First-principles data

diamond-cubic germanium by r2SCAN+rVV10 -> modulus of elasticity in shear 56 GPa, Young's modulus E 133 GPa [experiment: shear modulus = 52 GPa (diamond cubic, 300 K, square root of c44(c11-c12)/2 from single-crystal constants), Young's modulus = 130.3 GPa (cubic, 298 K)]
orthorhombic Pb2ZrO6 (Pbcn) by r2SCAN -> modulus of elasticity in shear 54 GPa, Young's modulus E 144 GPa
monoclinic Ga3AsS3 (Pc) by r2SCAN+rVV10 -> modulus of elasticity in shear 31 GPa, Young's modulus E 76 GPa
hexagonal Ti3Ir2AlB4 (P63/mmc) by r2SCAN -> modulus of elasticity in shear 153 GPa, Young's modulus E 379 GPa
tetragonal Ba5Hg3O (I4/mcm) by r2SCAN+rVV10 -> modulus of elasticity in shear 8 GPa, Young's modulus E 22 GPa
monoclinic Ir2As3Te (P21) by r2SCAN -> modulus of elasticity in shear 65 GPa, Young's modulus E 171 GPa
trigonal LaInTeO6 (P-31c) by r2SCAN -> modulus of elasticity in shear 54 GPa, Young's modulus E 142 GPa
monoclinic W2Ni7Pd (C2/m) by r2SCAN -> modulus of elasticity in shear 99 GPa, Young's modulus E 263 GPa
triclinic Cu2Th3S7 (P1) by r2SCAN -> modulus of elasticity in shear 24 GPa, Young's modulus E 66 GPa
tetragonal Ti4Co7Si4 (P42/nmc) by r2SCAN -> modulus of elasticity in shear 112 GPa, Young's modulus E 286 GPa
rhombohedral Gd4IrTe3 (R-3m) by r2SCAN+rVV10 -> modulus of elasticity in shear 34 GPa, Young's modulus E 87 GPa
orthorhombic Ni2Pd4GaSi5 (Pmc21) by r2SCAN -> modulus of elasticity in shear 65 GPa, Young's modulus E 172 GPa
orthorhombic Li3Ti3Ta5Ir8Si8 (Pmm2) by r2SCAN -> modulus of elasticity in shear 98 GPa, Young's modulus E 254 GPa
triclinic KHC2O (P-1) by r2SCAN+rVV10 -> modulus of elasticity in shear 22 GPa, Young's modulus E 56 GPa
triclinic Tl4SiCS6 (P-1) by r2SCAN+rVV10 -> modulus of elasticity in shear 7 GPa, Young's modulus E 19 GPa
tetragonal ZrCu4Si2 (P42/mnm) by r2SCAN -> modulus of elasticity in shear 71 GPa, Young's modulus E 184 GPa
orthorhombic MoTe2O7 (Pmn21) by r2SCAN+rVV10 -> modulus of elasticity in shear 18 GPa, Young's modulus E 45 GPa
K16Zn8OTe15 (Pmn21) by r2SCAN+rVV10 -> modulus of elasticity in shear 8 GPa, Young's modulus E 21 GPa
tetragonal magnesium orthotitanate by PBEsol -> modulus of elasticity in shear 72 GPa, Young's modulus E 187 GPa
monoclinic DyICl2 (C2/m) by r2SCAN+rVV10 -> modulus of elasticity in shear 6 GPa, Young's modulus E 16 GPa
La3Mg3Ni2Al (P-62m) by PBEsol -> modulus of elasticity in shear 26 GPa, Young's modulus E 67 GPa
orthorhombic Sc2HfC3 (Immm) by r2SCAN -> modulus of elasticity in shear 114 GPa, Young's modulus E 284 GPa
orthorhombic iron telluride (Cmme) by r2SCAN -> modulus of elasticity in shear 13 GPa, Young's modulus E 30 GPa
hexagonal V2Ge2C (P63/mmc) by r2SCAN -> modulus of elasticity in shear 90 GPa, Young's modulus E 229 GPa
monoclinic Ba31O30(OH)Br (C2) by r2SCAN -> modulus of elasticity in shear 31 GPa, Young's modulus E 81 GPa
trigonal Be2PoTe (P3m1) by r2SCAN+rVV10 -> modulus of elasticity in shear 38 GPa, Young's modulus E 94 GPa
monoclinic Na2Se2O5 (P21/m) by r2SCAN -> modulus of elasticity in shear 12 GPa, Young's modulus E 31 GPa
tetragonal K2CuAlP2 (P-4m2) by r2SCAN+rVV10 -> modulus of elasticity in shear 24 GPa, Young's modulus E 60 GPa
Mg4HfSn4GeF30 (P1) by r2SCAN -> modulus of elasticity in shear 24 GPa, Young's modulus E 55 GPa
tetragonal ordered Sr0.5Ca0.5BeO2 (I-4) by r2SCAN+rVV10 -> modulus of elasticity in shear 58 GPa, Young's modulus E 153 GPa
trigonal Ni3Ge5Si (P3m1) by r2SCAN -> modulus of elasticity in shear 40 GPa, Young's modulus E 108 GPa
triclinic Lu6Nb3C8 (P1) by r2SCAN -> modulus of elasticity in shear 117 GPa, Young's modulus E 277 GPa